Calculations on WO₂I* → WOI* + O* on W(110) with rev-vdW-DF2 (remark: the saddle has no imaginary mode on a rigid slab) yield a W-O bond length in the transition state (breaking bond) of 2.19 Å, a net adsorbate charge at the transition state from Bader analysis of -1.63 e and a ZPE(TS) − ZPE(reactant state) of -0.01 eV.